DFT results

[LDA] TiSSe (P3m1), sheet, 1 layer: cleaving energy = 0.3 J m⁻²
[r2SCAN+D3(BJ)] Tl2O (R-3m), sheet, 1 layer: cleaving energy = 0.3 J m⁻²
[LDA] monoclinic molybdenum(IV) telluride (P21/m, #11), freestanding sheet, 2-layer stack: cleaving energy = 0.2 J m⁻²
[PBE+D3(BJ)] monoclinic HfNbS4 (P2/m, #10), freestanding sheet, 2-layer stack: cleaving energy = 0.5 J m⁻²
[rev-vdW-DF2] monoclinic ordered GeS0.5Se0.5 (P21/m, #11), freestanding sheet, 3-layer stack: cleaving energy = 0.5 J m⁻²
[PET-MAD-S 1.6+D3(BJ) (machine-learned potential)] monoclinic ordered Hf0.75Zr0.25SSe (Pm, #6), freestanding sheet, 2-layer stack: cleaving energy = 0.3 J m⁻²
[PBE+D3(BJ)] monoclinic SnSSe (C2/m, #12), freestanding sheet, 2-layer stack: cleaving energy = 0.4 J m⁻²
[PBE+D3(BJ)] rhombohedral BiSbTe3 (R3m, #160), freestanding sheet, 3-layer stack: cleaving energy = 0.5 J m⁻²